DFT results

| Crystal | Symmetry | Case | Theory | Computed band gap [eV] | lab value |
|---|---|---|---|---|---|
| tetragonal Ti4IrPd3 | P4/mmm | - | SCAN | 0.00 | - |
| trigonal PbSiCSn | P3m1 | - | optB86b-vdW | 0.00 | - |
| In2TeSe | - | atomically thin sheet | HSE06@PBE | 1.70 | - |
| monoclinic CdMnS2 | Cm | - | GGA-PBE | 0.41 | Mn0.5Cd0.5S (alloy): optical gap 2.24 eV (powder, direct-gap plot, (αhν)^2, diffuse reflectance Tauc plot) |